Simulation summary

crystal & space group & system & observed & method & result \\
\hline
Zn2In2S5 & R3m & - & band gap = 2.65 eV (IIIa, 77 K, direct, E perpendicular to c, reflection) & r2SCAN+rVV10 & computed energy gap 0.26 eV \\
KCrVF6 & F-43m & - & - & r2SCAN+U & E_f -3.07 eV per atom \\
Ge3N4 & C2/m & start: r²SCAN & - & G₀W₀@r2SCAN & minimum over k of Ec(k) − Ev(k) in r2SCAN-based G0W0 2.96 eV; minimum direct gap minus fundamental gap from G0W0 on top of r2SCAN 0.14 eV \\
Lu2O3 & Pnma & no spin & Lu2O3 (cubic, Ia-3): band gap = 5.8 eV & HSE & computed energy gap 5.68 eV \\
Ti4N5 & I4/m & - & - & derived from r2SCAN and from the RPA on formation and cohesion (on PBE's orbitals) & RPA correction to the formation energy 0.24 eV per atom \\
Fr2SeBr6 & Fm-3m & - & - & r2SCAN+rVV10 & computed energy gap 2.04 eV \\
Li2CoCrS4 & C2/m & - & - & r²SCAN & net magnetization 0.00 μB/atom \\
CsLiHg2S3 & R3m & - & - & r2SCAN+rVV10 & D_calc 5.87 g cm⁻³; energy above the convex hull of competing phases 83 meV/atom; cohesive energy 2.63 eV per atom \\
NaZnSb & P-6m2 & - & - & HSEsol & computed Eg^dir 1.31 eV; D_calc 4.30 g cm⁻³; energy above the convex hull of competing phases 63 meV/atom \\
ordered Sn0.5Ge0.5Se & P2_1/m & - & - & HSE & computed Eg^dir 1.50 eV \\
PaRu2Ga & Fm-3m & - & - & r²SCAN & D_calc 12.23 g cm⁻³; cohesive energy 5.98 eV per atom; N(EF) 0.377 per eV per atom \\
LiCd13Ti6Cl38 & R-3 & - & - & r²SCAN & average volume per atom 25.0 Å^3/atom \\